First-principles data

polar Pca2₁ phase of Hf$_{0.5}$Zr$_{0.5}$O$_2$ with 6.25 cat.% Sc and compensating vacancies on 1.56% of O sites, (111)-oriented film at 0% biaxial strain, single Hf$_{15}$Zr$_{15}$Sc$_2$O$_{63}$ special quasirandom structure / DFT (PBEsol) (remark: not checked against measurements) / mean static relative permittivity at constant strain: 24.0 / κ along the surface normal of the film (static, fixed strain): 23.7 / ε$_∞$ (mean): 5.28 / static dielectric constant along the long a axis at fixed strain: 21.0 / static dielectric constant along b at fixed strain: 25.7 / static dielectric constant along the polar c axis at fixed strain: 25.3